Within HSE06, DyAl3Cl12 (P3112) (remark: 4f levels left out) is found to have a calculated band gap of 5.70 eV.